Calculated properties

At the DFT-r2SCAN level, the (102) surface of MnFe5Al2 (space group P-4m2) shows a surface energy of 1.95 J/m². At the r2SCAN+rVV10 level, hexagonal RbNbMo2Se6 (space group P-62m) shows a formation energy of -0.99 eV per atom. According to DFT-r2SCAN, CeThZr4N8 (space group Amm2) has a shear modulus of 113 GPa and a Young's modulus of 288 GPa. According to r2SCAN+rVV10, the (5 0 1) surface plane of orthorhombic Zn2SbN3 (space group Imm2) has a surface energy of 1.77 J/m². At the r2SCAN, against HSE06's band edges level, arsenic on the selenium site (AsSe) in antifluorite K2Se (space group Fm-3m) shows a defect's donor level, below the conduction-band bottom of 2.34 eV, a defect's acceptor level, above the valence-band top of 2.18 eV, a defect's deepest level, from the nearer band edge of 0.83 eV, a peak energy of the acceptor's emission of 1.75 eV and a defect's classical barrier to capture of 1.80 eV. At the DFT-r2SCAN level, the (1 1 2) surface plane of tetragonal FeCoB8 (space group P-4m2) shows a work function of 4.63 eV. At the DFT-r2SCAN level, rhombohedral NaGaGeO4 (space group R3) shows a bulk modulus of 65 GPa. At the DFT-HSE06 level, monoclinic ScZr2Ir3SnTe2 (space group Cm) shows a calculated band gap of 1.24 eV.